According to DFT (PBEsol), Hf3SnC2 MAX phase has an atomic volume of 15 A^3/atom. At the HSE06 hybrid DFT level, NaBeBi in #129 shows a calculated electronic band gap of 0.8 eV. According to BEEF-vdW, stannite-type Cu2CdSnTe4 has an atomic volume of 32 A^3/atom. According to MACE-MPA-0 (machine-learned potential), Mn2Fe3Al4 in #164 (under an applied pressure of 4 GPa) has an atomic volume of 12 A^3/atom.